Calculations on an aluminum interstitial (Alᵢ) in GaAlP₂ (P4̄m2) (at the allowed chemical potentials that minimize its formation energy) with r2SCAN with HSE06 band edges (remark: further charges may be stable) yield a formation energy with Fermi level at valence band top (charge +2) of 1.21 eV and a formation energy with Fermi level at valence band top (charge +1) of 1.81 eV.

Calculations on n-type carriers in C₃H₃KO₃ (P2₁/c) with r2SCAN + SOC yield a Seebeck coefficient at 900 K (doping 1e+18 per cm³) of -761 μV/K, a Seebeck coefficient at 900 K (doping 1e+19 per cm³) of -562 μV/K, a Seebeck coefficient at 900 K (doping 1e+20 per cm³) of -364 μV/K and a Seebeck coefficient at 900 K (doping 1e+21 per cm³) of -172 μV/K.

Calculations on electrons in HfZrO4 (Cmmm) with PBEsol on HSE06 bands + SOC (remark: The power factor isn't converged with the carriers' mesh of wavevectors) yield a conductivity mass at 300 K (a) of 0.59 m_e, a conductivity mass at 300 K (b) of 12 m_e and a conductivity mass at 300 K (c) of 0.70 m_e.

Calculations on BaAgAs (P6₃/mmc) with r2SCAN + SOC (remark: The undoped crystal's own electrons and holes change the coefficient by 10 μV/K or more up to 10¹⁸ per cm³ at 600 K and up to 10¹⁹ at 900 K, and the second set's often at heavier doping and lower temperature too. Those values hang on the gap, and on giving electrons and holes the same relaxation time. r2SCAN usually makes a gap too narrow. HSE06 gives these bands a gap of 0.65 eV) yield a undoped Seebeck coefficient with scattering by density of states (600 K) of 28 μV/K.

With HSE06 + SOC, we obtain for n-type carriers in WSeS (P3̄m1) a highest power factor over relaxation time (with a coefficient of at least 100 microvolt per K, 900 K) of 28 ×10¹⁰ W/(m K² s).

With HSE06, we obtain for Se vacancy in CuZn2InSe4 (I-42m) a transition level above valence band (+2/0) of 0.52 eV and a transition level below conduction band (+2/0) of 0.91 eV.

Calculations on quadruple perovskite DyCu3Fe4O12 (Im-3) (at 300 K) with r2SCAN+U yield a frequency below which heat is carried in 100 nm grains (50%) of 121 cm-1 and a frequency below which heat is carried in 100 nm grains (90%) of 466 cm-1.

With HSE06, we obtain for ScTa₆Cl₁₈ (R3̄) a calculated least direct gap of 0.71 eV and a calculated band gap with spin-orbit coupling of 0.69 eV.

Calculations on ScZrFeCo (F4̄3m) with r2SCAN + SOC yield a magnetic anisotropy constant of 0.025 MJ/m³ and a magnetic anisotropy energy of 0.0049 meV per magnetic atom.

Calculations on C₁₀H₁₄N₂O₃ (P1̄) with r2SCAN+rVV10 shifted to the HSE06 gap yield a Abbe number of 5.4.

Calculations on Sr₂IrZn₃Ge₄ (P4̄m2) with r2SCAN yield a quadrupole coupling size (Ir) of 102 MHz and a highest NQR line (Ir) of 51.2 MHz.

Calculations on PdPt₃Sb₈ (R3̄) with r2SCAN yield a field gradient Vzz (Pt) of -6.59 ×10²¹ V/m² and a field gradient's asymmetry (Pt) of 0.24.

Calculations on SnO₂Se₂Cl₈ (C2/c) with r2SCAN+rVV10 yield a rms displacement along one axis at 0 K (Sn) of 0.043 Å, a rms displacement along one axis at 0 K (O) of 0.069 Å, a rms displacement along one axis at 0 K (Se) of 0.049 Å and a rms displacement along one axis at 0 K (Cl) of 0.070 Å.

With r2SCAN+rVV10, we obtain for CsCe₂Se₆ (Immm) a mean Bader basin volume (Cs) of 37.6 Å³, a mean Bader basin volume (Ce) of 19.5 Å³ and a mean Bader basin volume (Se) of 32.5 Å³.

With HSE06 + SOC, we obtain for rock-salt LaN (Fm3̄m) a undoped conductivity over relaxation time (300 K) of 1.2e-05 ×10¹⁸ per Ω m s.

With r2SCAN + SOC, we obtain for TiMnGa5 (P4/mmm) a magnetic anisotropy constant of -0.25 MJ/m³ and a magnetic anisotropy energy of -0.17 meV per magnetic atom.